DFT results

## MgPt4Zn2Ge (P4/mmm)
vdW-DF-cx results
density of states N(E) averaged over approximately E_F ± 0.4 eV: 0.296 states/eV per atom

## CoNiAl (I41md), point defect Ge_{Al} (next to 2 Al, 6 Co and 4 Ni), 25% Ge
PBEsol results
density of states N(E) averaged over approximately E_F ± 0.4 eV: 1.113 states/eV per atom
spin polarisation in the vicinity of the Fermi level: -37.10 %
highest spin moment of any atom: 1.010 μB

## Ta2NbWCo8 (P3m1)
PBEsol results
density of states N(E) averaged over approximately E_F ± 0.4 eV: 1.467 states/eV per atom
highest spin moment of any atom: 0.000 μB
spin polarisation in the vicinity of the Fermi level: -11.79 %

## Nb3Rh (Pm-3n)
BEEF-vdW results
density of states N(E) averaged over approximately E_F ± 0.4 eV: 0.963 states/eV per atom

## FePtPdNi5 (Amm2)
r2SCAN results
density of states N(E) averaged over approximately E_F ± 0.4 eV: 0.945 states/eV per atom
highest spin moment of any atom: 3.284 μB

## Pt2SSeTe2 (P-3m1), point defect Br_{S}, 1 in 6
LDA results
density of states N(E) averaged over approximately E_F ± 0.4 eV: 0.421 states/eV per atom

## monoclinic NbTe2 (C2/m), Na substituting for Nb (site 2 of 2), 1 in 9
r2SCAN results
density of states N(E) averaged over approximately E_F ± 0.4 eV: 0.471 states/eV per atom

## TaPd (P4/nmm), point defect W_{Ta}, 1 in 16
LDA results
density of states N(E) averaged over approximately E_F ± 0.4 eV: 0.682 states/eV per atom

## IrIn6 (P4/mmm), point defect Ge_{In} (site 1 of 3), 1 in 24
HSE06 results
density of states N(E) averaged over approximately E_F ± 0.4 eV: 0.348 states/eV per atom

## Ti4WGe3 (C2/c), neutral point defect V_{Ge} (next to 8 Ti and 2 W), 32-atom cell
SCAN+rVV10 results
density of states N(E) averaged over approximately E_F ± 0.4 eV: 0.798 states/eV per atom

## NbVC (C2/m), neutral V-on-Nb antisite, 36-atom cell
PBEsol results
density of states N(E) averaged over approximately E_F ± 0.4 eV: 0.626 states/eV per atom

## PdNi2B (Cmcm)
HSE06 results
remark: doubtful: it relaxed to a cell whose proportions differ from the given one's by over 8%
density of states N(E) averaged over approximately E_F ± 0.4 eV: 0.351 states/eV per atom

## Nb3AlC2N2 (P3m1), neutral N vacancy (next to 1 Al and 3 Nb), 32-atom cell
HSE06 results
density of states N(E) averaged over approximately E_F ± 0.4 eV: 0.295 states/eV per atom

## Zr5Te6 (P-3m1), point defect Mg_{Zr} (site 1 of 4), 1 in 15
SOGGA11 results
density of states N(E) averaged over approximately E_F ± 0.4 eV: 0.691 states/eV per atom

## Sc2TiPt9 (P4/mmm), neutral Pt vacancy (site 3 of 4), 24-atom cell
HSE06 results
density of states N(E) averaged over approximately E_F ± 0.4 eV: 0.439 states/eV per atom

## Ti2WNb2C5 (R3m)
HSE06 results
density of states N(E) averaged over approximately E_F ± 0.4 eV: 0.248 states/eV per atom

## Y4In2O (I4/mmm), neutral point defect V_{O}, 35-atom cell
HSE06 results
density of states N(E) averaged over approximately E_F ± 0.4 eV: 0.329 states/eV per atom

## Mo3Rh5 (Amm2), Mn substituting for Mo (site 3 of 3), 1 in 12
HSE06 results
density of states N(E) averaged over approximately E_F ± 0.4 eV: 0.562 states/eV per atom
spin polarisation in the vicinity of the Fermi level: 1.55 %
net magnetic moment of the simulation cell (spin only): 2.816 μB
highest spin moment of any atom: 4.160 μB

## β-NbPt3, point defect Cd_{Nb} (site 2 of 2), 1 in 8
PBEsol results
density of states N(E) averaged over approximately E_F ± 0.4 eV: 0.589 states/eV per atom

## FePt3Au2 (C2/m)
PBEsol results
density of states N(E) averaged over approximately E_F ± 0.4 eV: 0.783 states/eV per atom
spin polarisation in the vicinity of the Fermi level: -44.11 %
highest spin moment of any atom: 3.102 μB
mixing enthalpy with respect to C2/m FePt5 and C2/m FeAu5: 12.06 meV/atom

## HfNb3C2N2 (Cm)
r2SCAN results
density of states N(E) averaged over approximately E_F ± 0.4 eV: 0.354 states/eV per atom

## PdAu2Cu4Sn5 (P3m1), point defect Mn_{Cu} (site 1 of 4), 1 in 12
SOGGA results
density of states N(E) averaged over approximately E_F ± 0.4 eV: 0.434 states/eV per atom
spin polarisation in the vicinity of the Fermi level: -3.69 %
highest spin moment of any atom: 3.076 μB

## Mn3SnGe2 (P6/mmm), Si substituting for Ge, 1 in 12
AM05 results
density of states N(E) averaged over approximately E_F ± 0.4 eV: 0.623 states/eV per atom
spin polarisation in the vicinity of the Fermi level: -11.29 %
net magnetic moment of the simulation cell (spin only): 34.81 μB
highest spin moment of any atom: 2.111 μB

## MoAlGe (Fmm2)
HSE06 results
density of states N(E) averaged over approximately E_F ± 0.4 eV: 0.452 states/eV per atom